{"compound": "MgB2O4", "space_group": "P21", "method": "r2SCAN", "E_f [eV atom⁻¹]": -2.71}
{"compound": "Mn2Fe3Ga3", "space_group": "Pmmm", "method": "r2SCAN", "E_f [eV atom⁻¹]": -0.13}